First-principles data

Formula & Case & Method & Remark & Result \\
\hline
gaseous Ti(CF3)(OMe)3⁻ & doublet, anion of: trimethoxo(trifluoromethyl)titanium & ωB97X-D3(BJ) & - & zero-point energy 3.682 eV \\
gaseous RuCp2 & name: bis(cyclopentadienyl)ruthenium & ωB97X-D3(BJ) & - & zero-point energy 4.667 eV \\
gaseous ZrMeF2⁻ & singlet, anion of: difluoro(methyl)zirconium & ωB97X-D3(BJ) & - & zero-point energy 0.985 eV; lowest harmonic wavenumber 66 cm-1; highest harmonic wavenumber 3089 cm-1 \\
gaseous Sn(iPr)(NMe2)⁺ & doublet, cation of: (dimethylamido)(isopropyl)tin & ωB97X-D3(BJ) & - & zero-point energy 4.752 eV \\
gaseous MoOBr2⁻ & doublet, anion of: dibromooxomolybdenum & ωB97X-D3(BJ) & - & zero-point energy 0.120 eV \\
gaseous ZrF4(thf)⁻ & doublet, anion of: tetrafluoro(tetrahydrofuran)zirconium & ωB97X-D3(BJ) & the ion is at best metastable & zero-point energy 3.439 eV \\
gaseous CoH⁺ & quartet, cation of: cobalt monohydride & ωB97X-D3(BJ) & - & zero-point energy 0.119 eV; harmonic wavenumber 1927 cm-1 \\
gaseous SiCl2(NHtBu) & name: (tert-butylamido)dichlorosilicon & ωB97X-D3(BJ) & - & zero-point energy 3.893 eV \\
gaseous TaCl4(NSi2H6)⁻ & doublet, anion of: tetrachloro(disilylamido)tantalum & ωB97X-D3(BJ) & - & zero-point energy 1.709 eV \\
gaseous InMeBr2⁺ & doublet, cation of: dibromo(methyl)indium & ωB97X-D3(BJ) & - & zero-point energy 1.027 eV; lowest harmonic wavenumber 24 cm-1; highest harmonic wavenumber 3211 cm-1 \\
gaseous Hf(NHMe)4 & name: tetrakis(methylamido)hafnium & ωB97X-D3(BJ) & - & zero-point energy 5.823 eV \\
gaseous NiCl2(C2H4) & name: dichloro(ethylene)nickel & ωB97X-D3(BJ) & - & zero-point energy 1.531 eV \\
gaseous Bi(NMe2)2⁺ & singlet, cation of: bis(dimethylamido)bismuth & ωB97X-D3(BJ) & - & zero-point energy 4.508 eV \\
gaseous Sr(C5Me5)2 & name: bis(pentamethylcyclopentadienyl)strontium & ωB97X-D3(BJ) & - & zero-point energy 12.072 eV \\
gaseous MoSCl3 & name: trichlorosulfidomolybdenum & ωB97X-D3(BJ) & - & zero-point energy 0.154 eV; lowest harmonic wavenumber 51 cm-1; highest harmonic wavenumber 632 cm-1 \\
gaseous V(SiH3)Cl3⁺ & triplet, rearranged, cation of: trichloro(silyl)vanadium & ωB97X-D3(BJ) & - & zero-point energy 0.820 eV; highest harmonic wavenumber 2370 cm-1 \\
gaseous AsHEt⁺ & singlet, cation of: ethylhydridoarsenic & ωB97X-D3(BJ) & - & zero-point energy 1.984 eV \\
gaseous WO(OH) & name: hydroxooxotungsten & ωB97X-D3(BJ) & - & zero-point energy 0.423 eV \\
gaseous Zn(allyl) & name: (allyl)zinc & ωB97X-D3(BJ) & - & zero-point energy 1.875 eV \\
gaseous TiF2(NH2)⁻ & singlet, anion of: amidodifluorotitanium & ωB97X-D3(BJ) & a ground state's spin is unsure & zero-point energy 0.722 eV; lowest harmonic wavenumber 112 cm-1; highest harmonic wavenumber 3626 cm-1 \\
gaseous InCl2(OSiMe3)⁻ & doublet, anion of: dichloro(trimethylsiloxo)indium & ωB97X-D3(BJ) & - & zero-point energy 3.185 eV \\
gaseous IrO(OH)2 & name: dihydroxooxoiridium & ωB97X-D3(BJ) & - & zero-point energy 0.858 eV; lowest harmonic wavenumber 198 cm-1; highest harmonic wavenumber 3788 cm-1 \\
gaseous TaCl5(SMe2)⁺ & doublet, in loosely held pieces, cation of: pentachloro(dimethyl sulfide)tantalum & ωB97X-D3(BJ) & DFT may falsely share the charge between the ion's pieces & zero-point energy 2.284 eV \\
gaseous BCl(NMe3)⁺ & doublet, cation of: chloro(trimethylamine)boron & ωB97X-D3(BJ) & - & zero-point energy 3.503 eV \\